Within hybrid DFT (HSE06), a sheet of Sb2Se3 (+1% biaxial strain in its plane) is found to have a theoretical energy gap of 1.18 eV. Within PET-MAD-S 1.6 (machine-learned potential), PdS2 (P63/mmc) (remark: doubtful: it includes the strain energy of another functional's geometry) is found to have an E_f of 0.11 eV atom⁻¹. In the lab, PdS2 (Pbca) shows a formation enthalpy of -0.28 eV/atom (298 K).